hybrid DFT (HSE06) predicts that BaSr2La4O9 [R3] has an energy of formation of -3.19 eV per atom.

DFT (r2SCAN) gives MgHgSeTe [Pmm2] a lattice constant a of 4.478 Å, a lattice constant b of 4.482 Å and a lattice constant c of 6.195 Å.

HISS predicts that the (100) surface of Ba2CrO3F [P4/nmm] (5.9 Å film) has a calculated band gap of 2.82 eV.

mBEEF gives a (1 1 0) slab of InSn2Sb [I-42d] (7.0 Å thin film) (remark: doubtful: the k-mesh, or the interpolation on it, may be too coarse) a work function of 4.47 eV.

DFT (r2SCAN) gives the neutral Bi vacancy (11-fold site) in Mg8Pt2Bi3 [Cmmm] (26-atom simulation cell, with respect to the elemental phases) a defect formation energy of 0.96 eV.

r2SCAN+D3(BJ) predicts that a Mo atom occupying a Sr lattice site in infinite-layer SrCuO2 (1/8 substitution) has a density of states within about 0.4 eV of the Fermi level of 0.155 states/eV per atom and a spin polarisation near the Fermi level of 3.50 %.

DFT (r2SCAN) predicts that the neutral Si vacancy (site 4 of 6) in SnSi3C [Cm] (30-atom simulation cell, with respect to the elemental phases) (remark: doubtful: the cells may differ in a second way, such as a distortion that only some of them made, so their differences needn't come from the stated change) has a defect formation energy of -1.02 eV.

SOGGA gives a neutral Ca antisite on the Ba site (4-fold site) in Ba3CaMg [Cmcm] (periodic cell with 30 atoms) a density of states within about 0.4 eV of the Fermi level of 1.421 states/eV per atom.

DFT (r2SCAN) predicts that the neutral Sc vacancy (site 1 of 2) in YSc7N8 [Fm-3m] (periodic cell with 32 atoms) (remark: doubtful: the moment doesn't fit the electron count, so bands are partly filled on this k-mesh) has a net spin moment of the cell of 1.891 μB and a largest spin moment on one atom of 0.298 μB.

vdW-DF-C09 predicts that a neutral H interstitial in MnAu9Ag2 [P4/mmm] (24-atom cell) (remark: not the ground state) has a density of states within about 0.4 eV of the Fermi level of 0.331 states/eV per atom, a spin polarisation near the Fermi level of -20.98 %, a net spin moment of the cell of 8.759 μB and a largest spin moment on one atom of 4.166 μB.

PBEsol+DMFT gives KNaTc2Cl12 [R-3m] a largest lasting moment of a d shell in the paramagnet of 1.765 μB, a largest instantaneous moment of a d shell of 2.340 μB and a mass enhancement of the quasiparticles of 2.677.

HISS gives a (100)-oriented film of MgHf2Ni2 (around 7 Å in thickness, indices relative to the ordered structure's axes, outermost Hf exchanged for Ti) (remark: doubtful) a work function of 3.93 eV.